GeMg₂O₆Sn (R3, no. 146), under biaxial strain of -1% in the (112̄0) plane
functional: PBE+D3(BJ)
average volume per atom: 10.6 Å³ per atom

24R-CSi, +2.4% shear deformation between [0001] and [11̄00]
functional: PBE+D3(BJ)
hole effective mass (harmonic mean over directions): 0.629 mₑ
observed: CSi (6H, P63mc): hole mass 1 m_e (p-type, Hall measurements)

C15 Al₂Ca (Fd3̄m, no. 227), under biaxial strain of +1% in the (001) plane
functional: WC
electronic DOS in a window of about ±0.2 eV centered on the Fermi energy: 0.459 states/eV per atom

O₈Si₃Ti (R3m, no. 160)
functional: revPBE
E_f: -2.66 eV/atom